Simulation summary

With MS1, we obtain for geikielite (MgTiO3) (R-3) (-3% uniaxial strain along [0001]) a strain-induced change in total energy of 7.338 meV/atom and a longitudinal stress in uniaxial tension (+) or compression (−) of -7.570 GPa. Calculations on tetragonal Ag1 Cl7 Cs2 (I4/mmm) with AM05 (remark: doubtful: it includes the strain energy of another functional's geometry) yield an E<sub>f</sub> of -0.94 eV/atom. Calculations on rhombohedral Cd3 Pb2 S1 Te4 (R3m) with HSE (remark: without LO-TO splitting) yield a top zone-centre optical mode of 246 cm^-1. With rVV10, we obtain for monoclinic germanium arsenide a mean atomic volume of 24.6 Å³ per atom. Calculations on trigonal ordered Sr<sub>2</sub>BO<sub>3</sub>Br<sub>0.5</sub>Cl<sub>0.5</sub> (P3m1) (with the lattice vectors of Ba<sub>4</sub>B<sub>2</sub>O<sub>6</sub>BrCl) with r2SCAN+D3(BJ)-ATM yield a lowest optical phonon frequency at Γ (imaginary shown as negative) of 40.57 cm^-1, an ε<sub>∞</sub> (isotropic average) of 2.711, a mean long-wavelength refractive index of 1.647 and an optical anisotropy Δn (n<sub>e</sub> − n<sub>o</sub>) of -0.063. With r2SCAN+D3(BJ), we obtain for triclinic As1 Hg2 I2 (P-1) (pressurized to 2 GPa) a longest center-to-vertex distance in the I coordination polyhedron of 2.759 Å and a volume strain ε<sub>V</sub> of -8.820 %. With WC, we obtain for rock salt hafnium monocarbide a theoretical E<sub>g</sub> of 0.00 eV. Calculations on orthorhombic N1 Zn2 (Pnnm) with r²SCAN yield a density ρ of 6.603 g/cm^3, a nearest-neighbor distance averaged over all atoms of 2.089 Å, a unit-cell parameter a of 4.627 Å, a unit-cell parameter b of 5.002 Å, a unit-cell edge length c of 3.147 Å and an average distance from the Zn site to its 3 nearest neighbors of 2.110 Å. With GGA-PBEsol, we obtain for orthorhombic Au2 Cs2 S4 Ti1 (C222) a static ε<sub>r</sub> of 10.3. Calculations on WPt3 (P63/mmc) with LDA yield a mean atomic volume of 14.8 Å³ per atom. With SCAN, we obtain for orthorhombic N2 Nb1 Zr1 (Pmma) a near-Fermi-level density of states (DOS, window half-width ≈ 0.2 eV) of 0.438 states/eV per atom. With r²SCAN, we obtain for ScGaAl2N4 (R3m) (+0.75% biaxial strain in the (0001) plane) a strain component in the direction normal to (0001) of -0.336 %. Calculations on orthorhombic Al2 Nb1 Ti2 (Amm2) with r²SCAN yield an E<sub>f</sub> of -0.27 eV/atom. Calculations on orthorhombic Ca1 F6 Hg1 Sr1 (Imm2) with PBEsol+D3(BJ) (remark: doubtful: it includes the strain energy of another functional's geometry) yield an E<sub>f</sub> of -3.14 eV/atom. Calculations on tetragonal Ag1 Cu2 Mg1 (I4/mmm) with r²SCAN yield a ρλ perpendicular to the c-axis of 8.125 10⁻¹⁶ Ω m² and a ρ<sub>0</sub> × λ (∥ c) of 7.624 10⁻¹⁶ Ω m². With r²SCAN, we obtain for cubic Be3 Se4 Zn1 (P-43m) (pressurized to 7.5 GPa) a mean atomic volume of 17.0 Å³ per atom.